Computed values

In–O bond cleavage in In(OH)2(H2O)-OIn(OH)2(H2O) (In2O3 cluster model) by HF2⁻ and NH4⁺ in aqueous solution, 3 further explicit waters, etchant at 1 mol/L, its parts already together, a path on which the metal first binds the new group
functional: ωB97M-V/C-PCM//B3LYP-D4
remark: this method missed its lab check; includes the metal's uptake of water; the metal may hold too few waters; forms with a further bridge, which can be much lower, were left out
ΔG of the reactant complex vs. separated reactants (25 °C): -101.1 kJ mol⁻¹
relative Gibbs energy of intermediate 1 (bond intact, new group other than H2O on the metal center, 25 °C, separated reactants = 0): -119.3 kJ mol⁻¹
ΔG_TS2 relative to the free reactants (In-F bond forming, T = 25 °C): -85.2 kJ mol⁻¹
free energy of intermediate 2, with the bond unbroken and a new non-aqua ligand on the metal centre, relative to the isolated reactants at 25 °C: -128.6 kJ mol⁻¹
Gibbs free energy of TS3 (In-O bond cleavage) relative to the separated reactants at 25 °C: -87.4 kJ mol⁻¹